First-principles data

1. SnAl2Pt2RhY3 in Amm2: r2SCAN ħω_p (intraband, unscreened) 3.79 eV, minimum unscreened plasma energy over polarizations 2.80 eV, lowest plasmon energy 15.10 eV, α_s (opaque sample) 46 %, luminous transmittance of a 10 nm thick film 28 %, hyperbolic bandwidth 0.00 eV
2. Pd2Y in P6/mmm: r2SCAN perceptual lightness L* 79, redness (a*) -1, CIELAB b* 0.00, chroma C* 1
3. InPtZr in P-62c: r2SCAN Zr 4d orbital occupancy per atom 2.9, zirconium 4d band centre (filled states only, Fermi level at zero) -2.44 eV, Pt 5d orbital occupancy per atom 8.9, platinum 5d band centre (filled states only, Fermi level at zero) -3.85 eV, In 5s orbital occupancy per atom 1.1, indium 5s band centre (filled states only, Fermi level at zero) -6.43 eV
4. TaW2 in I4/mmm: r2SCAN imaginary part of the interband dielectric function at 3 eV 20, imaginary part of the interband dielectric function at 5 eV 18
5. Cr2EuCeO6 in Imm2: HSE06 computed smallest direct band-gap energy E_g,dir 0.36 eV
6. Ru3Mo in Imm2: r2SCAN Mo 4d partial density of states at the Fermi level per eV per Mo atom 0.91, Ru 4d partial density of states at the Fermi level per eV per Ru atom 0.70
7. Zr2ON2 in P1: r2SCAN m_e* (18° from [1−1−1]) 0.61 m0, m_e* (26° from [101]) 0.71 m0, m_e* (13° from [11−1]) 0.72 m0
8. CuFeNb6 in I4/mmm: r2SCAN Nb 4d orbital occupancy per atom 4.3, niobium 4d band centre (filled states only, Fermi level at zero) -1.94 eV, Fe 3d orbital occupancy per atom 6.7, iron 3d band centre (filled states only, Fermi level at zero) -2.28 eV, Cu 3d orbital occupancy per atom 9.6, copper 3d band centre (filled states only, Fermi level at zero) -3.44 eV